crystal; space group; case; functional; remark; average electron effective mass [m0]
Sc₆YGaN₈; C2, No. 5; -; r²SCAN; doubtful; 0.29
KTlAu2I4; I222; -3.6% biaxial strain in the (010) plane; PBEsol; doubtful; 0.74